Simulation summary

[HSE06 hybrid DFT] tungsten diphosphide (space group C2/m): density of states within about 0.4 eV of the Fermi energy = 0.206 states/eV per atom
[WC] Au2CuSnTe4 (space group I-42m), neutral H in an interstitial position, 32-atom cell: density of states within about 0.4 eV of the Fermi energy = 0.346 states/eV per atom
[HSE06 hybrid DFT] CaY2Cu6 (space group P6/mmm), neutral Y vacancy, 27-atom cell: density of states within about 0.4 eV of the Fermi energy = 0.436 states/eV per atom
[r2SCAN meta-GGA] Nb2W2MoC5 (space group P3m1), neutral W vacancy (site 1 of 2), 40-atom cell: density of states within about 0.4 eV of the Fermi energy = 0.417 states/eV per atom
[r2SCAN+D3(BJ)-ATM+SOC] ZrTa2Pt2Se10 (space group P3m1), Bi-on-Pt substitution (site 2 of 2), 1 in 6: density of states within about 0.4 eV of the Fermi energy = 0.337 states/eV per atom
[r2SCAN meta-GGA] Zr3SnN (space group Cmcm), Al-on-Sn substitution, 1 in 6: density of states within about 0.4 eV of the Fermi energy = 0.473 states/eV per atom
[BEEF-vdW] Nb3WSeTe7 (space group Cm), Sb-on-Nb substitution (site 2 of 3), 1 in 9: density of states within about 0.4 eV of the Fermi energy = 0.631 states/eV per atom
[r2SCAN meta-GGA] SrNbIr2Al (space group I-4m2), neutral antisite Al on the Nb sublattice, 25-atom cell: density of states within about 0.4 eV of the Fermi energy = 0.633 states/eV per atom